Calculated properties

Crystal & Space group & Functional & V/N [Å³/atom] \\
\hline
PtNi2Co3 & P4/mmm & EAM (force field) & 11.6 \\